First-principles data

cubic ZnSe, Ga replacing Zn (Ga_Zn), N_defect = 1e20 cm^-3, charge state +1, free-carrier scattering omitted by r2SCAN + T-matrix and Boltzmann transport (remark: this method missed its lab check on dopants that give free carriers; the defect's scattering is probably a little low) => κL at 200 K 26.6 W/mK, κL at 400 K 12.3 W/mK, κL at 600 K 7.66 W/mK